Computed values

| Formula | Space group | System | Functional | Remark | Result |
|---|---|---|---|---|---|
| MgPd6Ga | No. 123 | - | MACE-MPA-0 (machine-learned potential) | - | atomic volume 15.6 Å3/atom |
| PtNi | No. 166 | non-spin-polarized | PBEsol | - | lattice constant a 2.678 Å; cell length c 12.47 Å; ρ 16.32 g/cm^3; ⟨dNN⟩ 2.591 Å |
| SnWO5 | No. 5 | under uniaxial strain of +3% in the [010] direction | optPBE-vdW | - | hole conductivity effective mass (directional harmonic mean) 3.190 m_e |
| Lu5Ru4In | No. 123 | - | PET-OMat-S (machine-learned potential) | - | VRH shear modulus G 47.58 GPa; polycrystalline Young's modulus (Hill) 123.3 GPa; elastic stiffness c11 192.4 GPa; elastic stiffness c12 66.74 GPa; elastic stiffness c13 57.37 GPa; elastic stiffness c33 162.9 GPa |
| BaBiF6 | No. 166 | under 8 GPa pressure | M11-L | - | computed bandgap 0.00 eV |
| C10H10AgN2S8 | No. 2 | - | optB88-vdW | - | atomic volume 13.2 Å3/atom |
| Ge2Sn3ZnO6 | No. 99 | under 1 GPa pressure | rVV10 | - | computed Eg (direct) 1.401 eV |
| Hf2SnS4Te2 | No. 156 | -2.4% equibiaxial strain in (0001) | HSE06+D3(BJ) | - | computed bandgap 0.00 eV |
| CrAs2 | P-6m2 | - | r2SCAN | - | computed bandgap 0.00 eV |
| C2H4N2O2 | No. 14 | under 1.5 GPa pressure | HSE06+D3 | - | computed Eg (direct) 4.861 eV; hole conductivity effective mass (directional harmonic mean) 2.375 m_e |
| TiMo3S2Se6 | No. 156 | - | rev-vdW-DF2 | - | formation enthalpy -0.83 eV per atom |
| C4H15B11Br6Sn | P-1 | - | rVV10 | - | B0 13 GPa |
| Li2CaAg2Sb2 | R-3m | on the lattice of Li2CaAg2As2 | PBEsol | - | electronic DOS in a window of about ±0.2 eV centered on the Fermi energy 0.172 states/eV per atom |
| Sn2SiGe5C2 | No. 8 | +2% equibiaxial strain in (001) | r2SCAN | - | atomic volume 20.1 Å3/atom |
| NiAgSn2 | No. 11 | - | HSE06 | - | atomic volume 19.2 Å3/atom |
| Ti2AlO | No. 194 | - | HISS | - | atomic volume 12.5 Å3/atom |
| HfPt2Se3Te3 | No. 157 | - | r2SCAN+D3(BJ) | - | formation enthalpy -0.62 eV per atom |
| TiP-type HfAs | P63/mmc | +3% biaxial strain in the (0001) plane, other dimensions held | mBEEF | - | electronic DOS in a window of about ±0.2 eV centered on the Fermi energy 0.331 states/eV per atom |
| Al3BN4 | No. 160 | - | r2SCAN | - | effective mass of electrons 0.39 m_e |
| Mn7Pd9 | I4/mmm | +2.4% biaxial strain in the (110) plane | BEEF-vdW | not the ground state | electronic DOS in a window of about ±0.4 eV centered on the Fermi energy 0.454 states/eV per atom; spin polarisation in the vicinity of the Fermi level -33.90 %; largest atomic spin magnetic moment 3.994 Bohr magnetons |
| PtNiAl2 | No. 123 | - | HSE06 | - | computed bandgap 0.00 eV |
| ordered Si0.5Ge0.5 | No. 8 | - | r2SCAN | - | atomic volume 23.0 Å3/atom |
| Ta5WRu4 | No. 123 | - | HSE06 | - | frequency of the lowest Γ-point optical mode (negative values denote imaginary frequencies) 52.23 cm⁻¹ |
| BaSr3O3 | No. 44 | +1% equibiaxial strain in (001) | PBE0 | - | computed Eg (direct) 1.185 eV |